PBEsol, with HSE06's band energies predicts that CoAu2AlO4 (space group P-3m1, no. 164) (carriers: holes) has a full-matrix-element hole mobility along the axis where it is largest of 410 cm² V⁻¹ s⁻¹, an ab-plane hole mobility μ_h for tetragonal, trigonal or hexagonal symmetry of 410 cm² V⁻¹ s⁻¹, a mobility of holes in the c direction for tetragonal, trigonal or hexagonal symmetry of 64 cm² V⁻¹ s⁻¹, a weighted mobility of holes of 930 cm² V⁻¹ s⁻¹, a hole transport lifetime τ_tr of 82 fs and an abs(S) at n_h = 10¹⁸ cm⁻³ (same model) of 530 μV K⁻¹. DFT (r2SCAN) predicts that Li2Ni9Ga6Ge2 (space group R-3m, no. 166) has a ρ_el-ph (T = 300 K, lowest-resistivity direction) of 6.44 micro-ohm cm, a resistivity anisotropy ρ_max/ρ_min of 5.66, an electrical resistivity due to phonon scattering at 77 K, calculated with Ziman's formula and the r2SCAN functional of 2.10 micro-ohm cm, a r2SCAN relative temperature coefficient of the electron-phonon resistivity, d(ln ρ)/dT, at room temperature of 0.367 % per K, a Drude mean free time of electrons at room temperature from the r2SCAN functional of 16.8 fs and a r2SCAN plasma frequency of 4.51 eV. Boltzmann equation in the hybrid HSE06 predicts that BaSrScGaO5 (space group Cc, no. 9) (temperature: 300) has an average κ_L at room temperature (HSE06, BTE) of 2.43 W/mK, a min. principal κ_L (300 K, BTE, HSE06) of 2.02 W/mK, an anisotropy factor κ_lat(max)/κ_lat(min) at room temperature from the BTE with the HSE06 hybrid functional of 1.34, a mean phonon Γ/ω (HSE06, 300 K) of 3.5 % and a proportion of lattice thermal conductivity due to interband phonon tunnelling at room temperature (Boltzmann transport, HSE06) of 20.89 %. r2SCAN+rVV10 predicts that Ba6CoSc2Ta3O18 (space group P-3m1, no. 164) has a net magnetization of 0.00 μB per atom. HSE06+D3 gives CrWMo2S8 (space group Cmcm, no. 63) an E_form of -0.81 eV atom⁻¹. DFT (r2SCAN) gives KTaO2F (space group P3121) a cell volume per atom of 13.5 Å³/atom. DFT (r2SCAN) predicts that Ni3InGa2 (space group P-3m1, no. 164) has a cell volume per atom of 13.2 Å³/atom. r2SCAN+rVV10 gives BiScSe (space group P4/nmm, no. 129) a mass per unit volume of 7.31 g/cm3, a formation energy with respect to competing phases of 112 meV atom⁻¹, a cohesive energy (E_coh) of 4.34 eV atom⁻¹ and a N(E_F) of 0.46 per eV per atom.